According to r2SCAN+rVV10, the reaction MoH2(C5H5)* + H2 → MoH3* + CpH on methylated amorphous SiO2 (a model of SiOCH), with 2.8 Si-CH3 and 1.4 OH per nm², carrying the product of O-H* + MoCp2H2 → O-MoH2(C5H5)* + CpH (1.45 nm² cell) (remark: an unconfirmed saddle; one patch of a glass that a learned potential made; the slab may have a lower form) has a lower bound for the imaginary normal-mode frequency of the first-order saddle point of 696 cm-1 and a zero-point energy correction to the transition-state energy relative to the separated reactants of 0.14 eV.